LaP3Sr3 (#9), temperature: 300, doping: 20 | r2SCAN | complexity factor Nv*K* at an electron doping level of 10²⁰ cm⁻³ and T = 300 K: 5.0 | peak σS² along the most favorable axis relative to σS² along the least favorable axis at equal n-type doping (300 K): 1.4 | complexity factor (p-type, 10²⁰ carriers/cm³, 300 K): 1.8 | best-to-worst-axis S²σ ratio at room temperature, at the hole concentration that maximizes the best-axis S²σ: 1.1
Ag4BaSe2Te (#63), temperature: 300, doping: 20 | r2SCAN | complexity factor Nv*K* at an electron doping level of 10²⁰ cm⁻³ and T = 300 K: 0.5 | peak σS² along the most favorable axis relative to σS² along the least favorable axis at equal n-type doping (300 K): 2.1 | complexity factor (p-type, 10²⁰ carriers/cm³, 300 K): 1.4 | best-to-worst-axis S²σ ratio at room temperature, at the hole concentration that maximizes the best-axis S²σ: 15.5
Al2GaP3 (#115), temperature: 300, doping: 20 | r2SCAN | complexity factor Nv*K* at an electron doping level of 10²⁰ cm⁻³ and T = 300 K: 3.0 | peak σS² along the most favorable axis relative to σS² along the least favorable axis at equal n-type doping (300 K): 1.4 | complexity factor (p-type, 10²⁰ carriers/cm³, 300 K): 3.8 | best-to-worst-axis S²σ ratio at room temperature, at the hole concentration that maximizes the best-axis S²σ: 1.8
AgKTe (#129), temperature: 300, doping: 20 | r2SCAN | complexity factor Nv*K* at an electron doping level of 10²⁰ cm⁻³ and T = 300 K: 0.7 | peak σS² along the most favorable axis relative to σS² along the least favorable axis at equal n-type doping (300 K): 1.1 | complexity factor (p-type, 10²⁰ carriers/cm³, 300 K): 1.5 | best-to-worst-axis S²σ ratio at room temperature, at the hole concentration that maximizes the best-axis S²σ: 109.5
half-Heusler PdSnTi, temperature: 300, doping: 20 | r2SCAN | complexity factor Nv*K* at an electron doping level of 10²⁰ cm⁻³ and T = 300 K: 3.1 | peak σS² along the most favorable axis relative to σS² along the least favorable axis at equal n-type doping (300 K): 1.0 | complexity factor (p-type, 10²⁰ carriers/cm³, 300 K): 2.9 | best-to-worst-axis S²σ ratio at room temperature, at the hole concentration that maximizes the best-axis S²σ: 1.0
Br12Cs4Sn3 (#166), temperature: 300, doping: 20 | r2SCAN | complexity factor Nv*K* at an electron doping level of 10²⁰ cm⁻³ and T = 300 K: 2.1 | peak σS² along the most favorable axis relative to σS² along the least favorable axis at equal n-type doping (300 K): 53.8 | complexity factor (p-type, 10²⁰ carriers/cm³, 300 K): 5.9 | best-to-worst-axis S²σ ratio at room temperature, at the hole concentration that maximizes the best-axis S²σ: 1.1
beta-silver telluride (#14), temperature: 300, doping: 20 | r2SCAN | complexity factor Nv*K* at an electron doping level of 10²⁰ cm⁻³ and T = 300 K: 2.3 | peak σS² along the most favorable axis relative to σS² along the least favorable axis at equal n-type doping (300 K): 1.2 | complexity factor (p-type, 10²⁰ carriers/cm³, 300 K): 2.0 | best-to-worst-axis S²σ ratio at room temperature, at the hole concentration that maximizes the best-axis S²σ: 10.6
AsCl3Sr3 (#221), temperature: 300, doping: 20 | r2SCAN | complexity factor Nv*K* at an electron doping level of 10²⁰ cm⁻³ and T = 300 K: 3.8 | peak σS² along the most favorable axis relative to σS² along the least favorable axis at equal n-type doping (300 K): 1.0 | complexity factor (p-type, 10²⁰ carriers/cm³, 300 K): 1.7 | best-to-worst-axis S²σ ratio at room temperature, at the hole concentration that maximizes the best-axis S²σ: 1.0